## gaseous RuCl2Br, name: bromodichlororuthenium
binary-encounter-Bethe (BEB) theory on G0W0 levels//ωB97X-D3(BJ) results
remark: not checked against measurements
maximum total electron ionization cross section σ_max: 16.3 Å²
peak position of the electron-impact ionization cross section: 69 eV

## gaseous GeHEt2, name: diethylhydridogermanium
binary-encounter-Bethe (BEB) theory on Hartree-Fock orbitals with an ωB97M-V threshold results
remark: this method missed its lab check
maximum total electron ionization cross section σ_max: 15.2 Å²

## gaseous AgCl(PMe3), name: chloro(trimethylphosphine)silver
binary-encounter-Bethe (BEB) theory on G0W0 levels//ωB97X-D3(BJ) results
remark: not checked against measurements
maximum total electron ionization cross section σ_max: 22.7 Å²
peak position of the electron-impact ionization cross section: 72 eV

## gaseous Si(SiH3)F2, name: difluoro(silyl)silicon
binary-encounter-Bethe (BEB) theory on Hartree-Fock orbitals with an ωB97M-V threshold results
remark: this method missed its lab check
maximum total electron ionization cross section σ_max: 8.47 Å²